SCAN gives PtVTi$_{2}$N (P4/mmm, no. 123) (-1.5% biaxial strain in the (110) plane) a density of states within about 0.2 eV of the Fermi energy of 0.525 states/eV per atom.
TASK predicts that Ga$_{2}$Ni$_{4}$La$_{2}$Ca (C2/m, no. 12) has a density of states within about 0.2 eV of the Fermi energy of 0.560 states/eV per atom.
DFT-HSE06 predicts that Y3GeC (Pm-3m) has a density of states within about 0.2 eV of the Fermi energy of 0.352 states/eV per atom.
rVV10 predicts that WTiSe$_{4}$ (P2/m, no. 10) (on the lattice of HfWSe4) has a density of states within about 0.2 eV of the Fermi energy of 0.721 states/eV per atom, a polycrystalline shear modulus in the Voigt-Reuss-Hill approximation of 22.05 GPa, a Hill Young's modulus E$_{H}$ of 53.21 GPa and a ν$_{VRH}$ of 0.207.
r2SCAN-L predicts that WV$_{3}$ (Immm, no. 71) has a density of states within about 0.2 eV of the Fermi energy of 1.358 states/eV per atom and a Fermi velocity averaged over the Fermi surface of 3.452 10⁵ m/s.
DFT-HSE06 predicts that MnFePtNi5 (Amm2) (+3% uniaxial strain along [100]) has a density of states within about 0.2 eV of the Fermi energy of 0.144 states/eV per atom, a spin polarisation in the vicinity of the Fermi level of 24.41 % and a highest spin magnetic moment among all atomic sites of 3.940 μ_B.
DFT-r2SCAN gives Ni4FeGa5 (P4/mmm) a density of states within about 0.2 eV of the Fermi energy of 0.419 states/eV per atom.
optB88-vdW gives Mn3FePt4 (P4/mmm) (remark: not the ground state) a density of states within about 0.2 eV of the Fermi energy of 0.607 states/eV per atom, a spin polarisation in the vicinity of the Fermi level of -45.10 % and a highest spin magnetic moment among all atomic sites of 3.900 μ_B.
DFT-r2SCAN gives FeCo2Ge (P4/mmm) (+1.6% biaxial strain in the (001) plane) a density of states within about 0.2 eV of the Fermi energy of 0.254 states/eV per atom, a Fermi velocity averaged over the Fermi surface of 5.878 10⁵ m/s, a spin polarisation in the vicinity of the Fermi level of 26.52 % and a highest spin magnetic moment among all atomic sites of 3.055 μ_B.
DFT-PBEsol predicts that Bi$_{3}$RbCs (Fmmm, no. 69) has a density of states within about 0.2 eV of the Fermi energy of 0.273 states/eV per atom.
DFT-PBEsol predicts that niobium (+5.4% shear strain between [110] and [001]) has a density of states within about 0.2 eV of the Fermi energy of 1.501 states/eV per atom and a Fermi velocity averaged over the Fermi surface of 5.623 10⁵ m/s.
OFR2 predicts that Co$_{2}$La$_{2}$Ge (R$\bar{3}$m, no. 166) has a density of states within about 0.2 eV of the Fermi energy of 1.130 states/eV per atom.
DFT-PBEsol predicts that CaIrGaSn (Cmc21) has a density of states within about 0.2 eV of the Fermi energy of 0.476 states/eV per atom, a polycrystalline shear modulus in the Voigt-Reuss-Hill approximation of 39.64 GPa, a Hill Young's modulus E$_{H}$ of 102.2 GPa, a ν$_{VRH}$ of 0.288, a longitudinal wave speed c$_{L}$ in a polycrystal of 3.923 km s⁻¹ and a polycrystalline transverse sound velocity of 2.139 km s⁻¹.
DFT-HSE06 gives TiPtNi2Ge2 (P4mm) a density of states within about 0.2 eV of the Fermi energy of 0.756 states/eV per atom.
DFT-r2SCAN gives MoCr$_{4}$Ti$_{2}$Ta (Pmmm, no. 47) a density of states within about 0.2 eV of the Fermi energy of 1.079 states/eV per atom.
DFT-r2SCAN gives Ni$_{2}$PdRhGe$_{2}$ (P4mm, no. 99) (+0.75% uniaxial strain along [100]) a density of states within about 0.2 eV of the Fermi energy of 0.383 states/eV per atom, an E$_{strain}$ of 0.304 meV atom⁻¹ and a uniaxial stress (+ tensile, − compressive) of 0.810 GPa.